DFT results

With HSE, we obtain for CsPmMnBr6 [P312] (remark: 4f levels left out) a theoretical least direct gap of 4.68 eV. Calculations on Cu1 I1 O6 Sr2 [I4/m] with r²SCAN yield a resistivity times mean free path along worst axis of 159 ×10⁻¹⁶ Ω m² and a spin polarisation of current of 5 %.